zinc-blende CdS [F-43m], +1.5% biaxial strain in the (110) plane, other dimensions held
functional: DFT-PBEsol
min. optical phonon freq. at Γ (imag. as negative): 220.4 cm⁻¹

Y₃TaO₇ (yttrium tantalum oxide) [Cmme]
functional: DFT-PBE
remark: doubtful: it includes the strain energy of another functional's geometry
relative energy vs. the C2221 polymorph: 248.5 meV per atom

GdPt2AgZn2 [Imm2], +2.4% biaxial strain in the (001) plane
functional: PET-OMat-S (machine-learned potential)
E_strained − E_unstrained: 9.516 meV per atom
average of the two in-plane principal stresses (tension taken as positive): 3.267 GPa

intermetallic PdNi [Pmmn]
functional: DFT-PBEsol
remark: without LO-TO splitting
highest phonon wavenumber at q = 0 (without LO–TO splitting): 248 cm⁻¹

CGeSiSn [R3m], -3% biaxial strain in the (0001) plane, other dimensions held
functional: PBE+D3(BJ)
D(E) averaged from about 0.2 eV below to about 0.2 eV above EF: 0.074 states/eV per atom

GaP [R-3m]
functional: PBE+D3
Voigt–Reuss–Hill shear modulus: 50.10 GPa
Hill Young's modulus EH: 123.4 GPa
energy difference ΔE with respect to the zincblende phase: 116.0 meV per atom
Poisson's ratio νH in the Hill approximation: 0.232
empirically predicted hardness HV: 7.566 GPa
experiment: GaP (F-43m): shear modulus = 56.5 GPa, Young's modulus = 142 GPa, Poisson's ratio = 0.31 (single crystal); GaP (zincblende, F-43m): hardness = 940 kgf/mm²

GeHf₂O₆ [Immm]
functional: DFT-PBEsol
remark: doubtful
hole effective mass (harmonic mean over directions): 1.011 m_0

Ge₃Si₄ [C2/m]
functional: WC+SOC
D(E) averaged from about 0.2 eV below to about 0.2 eV above EF: 0.344 states/eV per atom

F₃La₄N₃ [P2/m], -1.5% biaxial strain in the (001) plane
functional: DFT (r2SCAN)
remark: doubtful
hole effective mass (harmonic mean over directions): 1.530 m_0

intermetallic MgAl₅ [P2/m]
functional: DFT-PBE
remark: doubtful: the k-mesh, or the interpolation on it, may be too coarse
D(E) averaged from about 0.2 eV below to about 0.2 eV above EF: 0.393 states/eV per atom

wurtzite InN [P6₃mc]
functional: DFT-PBEsol
formation energy: -0.01 eV atom⁻¹
experiment: formation enthalpy = -21 kJ/mol (wurtzite, 298 K)

As₇Sb [Pm], +0.5% biaxial strain in the (100) plane
functional: PBE+D3(BJ)
cell length a: 6.653 Å
lattice parameter b: 3.871 Å
c lattice constant: 7.236 Å
density: 6.065 g/cm3
mean NN distance: 2.559 Å
shortest bond length from Sb to its first coordination sphere: 2.692 Å

CuIn₅Se₈ (copper indium selenide) [P4̄2m]
functional: DFT-PBEsol
cell volume per atom: 27.0 Å³/atom

WGeSiO6 [P2], +2% biaxial strain in the (001) plane, other dimensions held
functional: DFT-PBE
mean NN distance: 1.715 Å
shortest bond length from Si to its first coordination sphere: 1.646 Å
d_max from Si to its first coordination shell: 1.649 Å

GeMo₂Si₅W [Cm]
functional: DFT-PBEsol
cell volume per atom: 13.6 Å³/atom

S₆SiW₆Zn [P6̄]
functional: DFT-PBE
D(E) averaged from about 0.4 eV below to about 0.4 eV above EF: 0.311 states/eV per atom

SnSi5C6 [Pm], -0.75% biaxial strain in the (001) plane
functional: PET-MAD-S 1.6 (machine-learned potential)
cell volume per atom: 11.1 Å³/atom

intermetallic AuAg₂In [P3m1], +2.4% biaxial strain in the (11-20) plane, other dimensions held
functional: PET-OMat-S (machine-learned potential)
E_strained − E_unstrained: 10.90 meV per atom
average of the two in-plane principal stresses (tension taken as positive): 3.476 GPa

SnGe (tin germanide) [P6₃/mmc]
functional: PET-OMAD-S (machine-learned potential)
relative energy vs. the P2/c polymorph: 46.36 meV per atom

AsIn₂P [P3m1]
functional: AM05
remark: doubtful: the gap is so narrow that the bands may be crossed or inverted
calculated band gap: 0.11 eV

Al₇As₆P [R3m], on the lattice of Ga7PAs6
functional: DFT-PBE
mean NN distance: 2.464 Å
mean distance d_avg of the 4 nearest atoms from the Al site: 2.473 Å

PbBi [P-6m2]
functional: LAK
D(E) averaged from about 0.2 eV below to about 0.2 eV above EF: 0.628 states/eV per atom
mean Fermi velocity ⟨vF⟩: 9.960 10⁵ m/s

Cu₂InGaS₄ (copper indium gallium sulfide) [I4̄]
functional: SevenNet-l3i5 (machine-learned potential)
cell volume per atom: 20.4 Å³/atom

Nb₄WSi₅ (niobium tungsten silicide) [R3̄m]
functional: PET-MAD-S 1.6 (machine-learned potential)
C44: 112.3 GPa
Poisson's ratio νH in the Hill approximation: 0.331
longitudinal wave velocity of the polycrystalline aggregate: 5.670 km/s
transverse elastic wave velocity in the polycrystal: 2.849 km/s
θD from elastic constants: 373.0 K

FeTe (iron telluride), nanosheet
functional: DFT (r2SCAN)
remark: doubtful
vacuum work function: 4.87 eV

YLiH2F2 [R3m]
functional: PW91
calculated lowest direct band-gap energy E_dir: 3.511 eV

GeNi₆Si₂ [P6̄2m]
functional: DFT (LDA)
cell volume per atom: 10.7 Å³/atom

SSeZn₂ [P4̄m2]
functional: SevenNet-0+D3(BJ) (machine-learned potential)
cell volume per atom: 21.1 Å³/atom

MoS2, sheet, +3% biaxial strain in its plane
functional: PET-MAD-S 1.6 (machine-learned potential)
remark: without LO-TO splitting
highest phonon wavenumber at q = 0 (without LO–TO splitting): 421 cm⁻¹

Ge₄NbPbSi₂ [Pm]
functional: SevenNet-l3i5 (machine-learned potential)
cell volume per atom: 21.7 Å³/atom

SrGa₂Se₄ (strontium gallium selenide) [Cccm]
functional: PBEsol+D3(BJ)
remark: doubtful
hole effective mass (harmonic mean over directions): 0.672 m_0

NbW₂S₆ (niobium tungsten sulfide), nanosheet, +1.2% uniaxial strain along a shortest lattice vector
functional: DFT (LDA)
calculated band gap: 0.00 eV